| compound | space group | case | functional | remark | orientationally averaged specific residual resistivity (dilute limit) [μΩ cm per at.%] | specific residual resistivity along the a axis (dilute limit) [μΩ cm per at.%] | dilute-limit defect resistivity per at.% for current along b [μΩ cm per at.%] | Δρ_0,c per at.% in the dilute limit [μΩ cm per at.%] |
|---|---|---|---|---|---|---|---|---|
| monoclinic Al8Mo3 | C2/m | C_i-V_Al pair, Al vacancy at the 4i site, nearest neighbor Al at 2.68 Å, β = 101° | r2SCAN + defect scattering theory | not checked against measurements; only the initial slope, as a whole at.% may add far less; may not be converged with the cell's size; it's magnetic in only some functionals | 2600 | 1680 | 4830 | 1530 |